Calculated properties

Calculations on PdAu2Zn3 in P4/mmm with r2SCAN meta-GGA yield a formation energy of -0.34 eV/atom.
Calculations on CaMgSe2 in P4/mmm with r2SCAN meta-GGA yield a formation energy of -1.83 eV/atom.
Calculations on Rh<sub>4</sub>Pd<sub>5</sub>Ge<sub>4</sub> in I4/m with r2SCAN meta-GGA yield a formation energy of -0.41 eV/atom.
Calculations on LaRh2GeSb in P4/nmm with r2SCAN meta-GGA yield a formation energy of -0.96 eV/atom.
Calculations on Y<sub>8</sub>Ge<sub>3</sub>TeSe<sub>4</sub> in R-3m with r2SCAN+rVV10 yield a formation energy of -1.72 eV/atom.
Calculations on Ti<sub>3</sub>TaC in C2/m with r2SCAN meta-GGA yield a formation energy of -0.35 eV/atom.
With r2SCAN meta-GGA, we obtain for Ba6Cu2N in P21/c a formation energy of -0.14 eV/atom.
Calculations on Rb<sub>3</sub>Na<sub>2</sub>AuSb<sub>2</sub> in R-3m with r2SCAN+rVV10 yield a formation energy of -0.58 eV/atom.
With r2SCAN+U+rVV10, we obtain for K2AgMnBr6 in C2/m, #12 a formation energy of -1.27 eV/atom.
Calculations on La<sub>2</sub>Pt<sub>4</sub>Ge<sub>3</sub>Bi in P-4m2 with r2SCAN meta-GGA yield a formation energy of -0.90 eV/atom.
With r2SCAN meta-GGA, we obtain for KAgHfS<sub>3</sub> in P2<sub>1</sub>/m a formation energy of -1.37 eV/atom.
With r2SCAN+rVV10, we obtain for Y<sub>4</sub>BCl<sub>5</sub> in C2/m a formation energy of -2.01 eV/atom.
With r2SCAN+U, we obtain for Li<sub>4</sub>NiPtO<sub>6</sub> in C2 a formation energy of -1.59 eV/atom.
With r2SCAN+rVV10, we obtain for RbAg<sub>2</sub>HfCl<sub>8</sub> in P-1 a formation energy of -1.55 eV/atom.
Calculations on CaMnP2 in Pnma, #62 with r2SCAN meta-GGA yield a formation energy of -0.93 eV/atom.
Calculations on Co<sub>5</sub>Ni in Amm2 with r2SCAN meta-GGA yield a formation energy of 0.01 eV/atom.
With r2SCAN meta-GGA, we obtain for LaCu<sub>2</sub>Ga<sub>2</sub> in I4/mmm a formation energy of -0.44 eV/atom.
With r2SCAN+U, we obtain for NaCeTiO<sub>4</sub> in P4/nmm a formation energy of -3.25 eV/atom.
Calculations on La<sub>2</sub>YSn<sub>7</sub> in Cmmm with r2SCAN meta-GGA yield a formation energy of -0.63 eV/atom.
With r2SCAN meta-GGA, we obtain for V<sub>2</sub>MnB<sub>2</sub> in P4/mbm a formation energy of -0.69 eV/atom.
Calculations on Au3Sn2Bi in P21/m with r2SCAN meta-GGA yield a formation energy of -0.05 eV/atom.
Calculations on K4LiPa3S8 in R-3m with r2SCAN+rVV10 yield a formation energy of -1.75 eV/atom.
With r2SCAN+rVV10, we obtain for AgHBr3 in P-1 a formation energy of -0.25 eV/atom.
With r2SCAN meta-GGA, we obtain for RbNaN4 in I41/amd a formation energy of -0.14 eV/atom.